## Cr4O(PO4)2 (space group P2_1/c)
hybrid DFT (HSE06) results
calculated lowest direct bandgap: 3.49 eV

## MgBeS2 (space group I-42d)
hybrid DFT (HSE06) results
calculated lowest direct bandgap: 4.18 eV
calculated SOC-corrected band gap: 4.16 eV

## LiBiSnTe3 (space group P3m1)
r2SCAN+rVV10 results
calculated lowest direct bandgap: 0.67 eV
calculated SOC-corrected band gap: 0.05 eV

## Ba3S4I2 (space group C2/c)
hybrid DFT (HSE06) results
calculated lowest direct bandgap: 3.33 eV
calculated SOC-corrected band gap: 3.24 eV
calculated smallest direct gap including spin–orbit coupling (SOC): 3.32 eV